Computed values

Task: estimate the LAK on r2SCAN geometries result for an O atom (bonded to 2 In, 1 Ga and 1 Zn; 3.28 Å from the defect) at an O vacancy holding two H (charge +2; as one H on metal and a hydroxyl; the missing O was bonded to 2 Ga and 1 Zn; nearest metals Ga at 2.0 Å, Zn at 2.1 Å, Ga at 2.5 Å, Ga at 3.1 Å and In at 3.4 Å) in amorphous InGaZnO4 (remark: such values missed their lab check; a learned potential made the glass).
Answer: C_Q (e²qQ/h) of ¹⁷O -2.50 MHz

Task: estimate the LAK on r2SCAN geometries result for an O atom (bonded to 4 In; 2.35 Å from the defect) at interstitial H (charge -1; as H on metal; nearest metals In at 1.8 Å, In at 2.0 Å, In at 2.8 Å, In at 3.0 Å and In at 3.4 Å) in amorphous In-Ga-Zn oxide (In:Ga:Zn = 3:1:2) (remark: such values missed their lab check; a learned potential made the glass; usually not the lowest form at this charge; includes a lasting rearrangement of the glass).
Answer: C_Q (e²qQ/h) of ¹⁷O -0.21 MHz